With r2SCAN, we obtain for a substitutional aluminum impurity at the tin site in Au3SnP7 in P21/m, #11 (1 out of 4) an a of 6.316 Å, a b-axis length of 10.96 Å, a c-axis length of 6.436 Å, an average distance from the dopant site to its 6 nearest neighbors of 2.580 Å and a change in average atomic volume of -1.381 %. With PBEsol, we obtain for a substitutional radium impurity at the lanthanum site in Ba2LaRuO6 in P-1, #2 (1 out of 4) (remark: not the ground state) an a of 5.951 Å, a b-axis length of 5.978 Å, a c-axis length of 6.093 Å, an average distance from the dopant site to its 6 nearest neighbors of 2.538 Å and a change in average atomic volume of 1.990 %.